Ca4PSbO (space group I4mm), +0.8% biaxial strain in the (001) plane; PBEsol; effective mass of electrons: 0.25 m0
tetragonal gold(I) iodide (space group P42/ncm); vdW-DF-C09; effective mass of electrons: 0.37 m0
monoclinic ordered GeSe0.25S0.75 (space group Pm); LDA (VWN); effective mass of electrons: 0.26 m0
cubic cesium lead fluoride; WC; effective mass of electrons: 0.41 m0
tetragonal AlHf2NbO8 (space group I-4); PBEsol; effective mass of electrons: 1.44 m0
monoclinic Al4HfGeSi2O14 (space group Cm); rSCAN; effective mass of electrons: 0.52 m0
2H-AlCuO2 (space group P63/mmc), under 3 GPa; LAK; effective mass of electrons: 0.72 m0
tetragonal CdInGaSe4 (space group I-4); r²SCAN; effective mass of electrons: 0.15 m0
ordered GaSe0.5S0.5, freestanding sheet, +1% uniaxial strain along the shortest lattice vector; PBE; effective mass of electrons: 0.19 m0
RuFe3C4 (space group R3), -2.25% biaxial strain in the (11-20) plane; LDA (remark: doubtful: the gap is so narrow that the bands may be inverted); effective mass of electrons: 1.34 m0
orthorhombic ordered W0.75Mo0.25S2 (space group Imm2), [100] axis strained by -3%, remaining dimensions unchanged; optB88-vdW (remark: doubtful); effective mass of electrons: 0.57 m0
rhombohedral ordered ScIn0.5Ga0.5O3 (space group R3), biaxial ε_∥ = -1.5%, (0001) plane; GLLB-SC; effective mass of electrons: 0.51 m0